Calculated properties

Calculations on an added O atom (bonded to 4 Ti at 1.98 to 2.27 Å; 0.3 Å into the electrode from the electrode's outer plane) at interstitial O (0.3 Å into the electrode from the electrode's outer plane) in a stack of monoclinic HfO2(010) between TiN(001) electrodes with 7.5 more O per nm² with r2SCAN ΔSCF (remark: atoms' shifts narrowly missed their lab check; one small model of the interface; includes a wider rearrangement of the stack; atoms move off their sites) yield an O 1s core-electron binding energy (CEBE) from the Fermi level, with one-line calibration to experiment of 530.37 eV.

With LAK on r2SCAN geometries, we obtain for an O atom (bonded to 2 Ga and 1 Zn; 3.20 Å from the defect) at an O vacancy (charge 0; the missing O was bonded to 3 Ga; nearest metals Ga at 1.4 Å, Ga at 2.2 Å, Ga at 2.8 Å, Zn at 3.3 Å and Ga at 3.3 Å) in non-crystalline Ga-Zn oxide of metal composition Ga:Zn = 2:1 (remark: such values missed their lab check; a learned potential made the glass; the sign means little, as η is near 1) a ¹⁷O QCC (C_Q) of 5.09 MHz.